PBEsol predicts that CrHfCN (#51) (2 + 2 superlattice) has a DOS within ~0.4 eV of E_F of 0.470 states/eV per atom, a DOS spin polarization near E_F of 42.93 %, a maximum site-projected spin moment of 2.495 μB, a magnetocrystalline anisotropy energy (positive for an easy axis) of 0.009 meV per atom, a magnetocrystalline anisotropy energy per unit volume (positive values favor an easy axis) of 0.143 MJ/m³ and an atomic orbital magnetic moment (most magnetic element) of -0.012 μB.

MS-B86bl gives VCrGaC (#164) a DOS within ~0.4 eV of E_F of 0.613 states/eV per atom.

r2SCAN predicts that Y6ZnCdN2 (#123) (1 + 1 superlattice) has a calculated density of 5.658 g/cm3, a mean distance to the closest neighbouring atom of 2.570 Å, a lattice constant a of 5.035 Å, a cell parameter along the c axis of 8.557 Å, a mean bond length at the Zn site for 8-fold coordination of 3.144 Å and a mean bond length at the Cd site for 8-fold coordination of 3.144 Å.

PBEsol gives V4AlInC2 (P-3m1) (2 + 2 superlattice) a computed VBM–CBM gap of 0.00 eV.

SevenNet-l3i5 (machine-learned potential) predicts that MgYAu2Zn2 (#164) has a C44 of 12.13 GPa, a Voigt-Reuss-Hill Poisson ratio ν_VRH of 0.401, a v_L (polycrystal) of 3.424 km s⁻¹, a transverse elastic wave velocity in the polycrystal of 1.394 km s⁻¹ and a Debye temperature (elastic) of 173.9 K.

PET-OMat-S (machine-learned potential) predicts that TaTiNb4Mo6 (#65) (1 + 1 superlattice) has a K_0 of 204 GPa.

PBEsol gives RhPt2Ga2 (Cmmm) a DOS within ~0.4 eV of E_F of 0.318 states/eV per atom.

PBEsol predicts that Rb4CuAgP2 (#38) (2 + 2 superlattice) has a cell volume per atom of 29.1 A^3/atom.

PBEsol gives LaYScGaC (#47) (1 + 1 superlattice) a formation enthalpy of -0.42 eV/atom.

r2SCAN predicts that L12 PtNi3 has a cell volume per atom of 11.9 A^3/atom.

TM predicts that Ca4Zn2Al (#166) has a DOS within ~0.4 eV of E_F of 0.671 states/eV per atom.

HSE06 gives Cs3Rb3TeSe5 (#157) (1 + 1 superlattice) a median optical transition energy of 6.793 eV.